First-principles data

DFT (PBEsol) run on Al1 Cr1 Fe1 Hf1 (No. 216) finished: length of lattice vector a = 6.081 Å, theoretical density = 9.253 g/cc, average distance from each atom to its closest neighbor = 2.633 Å, shortest interatomic distance = 2.633 Å
HISS run on Se1 Ti2 (No. 12) finished: density of states N(E) averaged over approximately EF ± 0.4 eV = 0.451 states/eV per atom
HSE06 hybrid DFT run on Ba1 O8 S2 V1 (No. 148), neutral sulfur-site vacancy (v_S), supercell size: 36 atoms finished: average outward displacement of the defect's nearest neighbors = 0.364 Å, maximum host-atom displacement Δr_max = 0.602 Å
DFT (PBEsol) run on Cl6 Na1 Sr2 Tl1 (No. 146), silver at the strontium position (Ag_Sr) (site 2 of 2), 1 of 8 replaced finished: M_tot per cell = 1 Bohr magnetons, maximum site-projected spin moment = 0.299 Bohr magnetons